First-principles data

a polar o-phase (Pca21) ZrO2 (001) film with 6 layers of metal ions and vacuum on both sides (polar axis along c, 1×2 supercell (53 Å²) with 2 OH⁻ adsorbed on the positive surface and 2 H⁺ on the negative, 1 Ti substituting for Zr in the negative surface's outermost cation layer) was studied in r2SCAN on r2SCAN+rVV10 geometries (remark: the same calculation in r2SCAN+rVV10 missed its lab check), where its E_segr relative to Ti in the middle of the slab (negative means segregation is preferred) equals -0.594 eV per Ti. Within LDA on r2SCAN+rVV10 geometries, a polar o-phase (Pca21) Hf0.5Zr0.5O2 (100) film with 6 layers of metal ions and vacuum on both sides (polar axis c, Hf and Zr in alternate planes, 1×2 cell, bare, doped with 1 Ti for Hf per 51 Å² cell, dopants in the outermost cation layer at the face with the lower vacuum level before doping) (remark: the same calculation in r2SCAN+rVV10 missed its lab check; the doped film is only metastable with the dopants in the middle) is found to have an E_segr relative to Ti in the middle of the slab (negative means segregation is preferred) of -0.875 eV per Ti. Within r2SCAN+rVV10, a polar o-phase (Pca21) HfO2 (100) film with 6 layers of metal ions and vacuum on both sides (polar axis c, 1×2 cell, bare, doped with 1 Ti for Hf per 51 Å² cell, dopants in the outermost cation layer) (remark: this method missed its lab check; the doped film is only metastable with the dopants in the middle) is found to have an E_segr relative to Ti in the middle of the slab (negative means segregation is preferred) of -0.798 eV per Ti.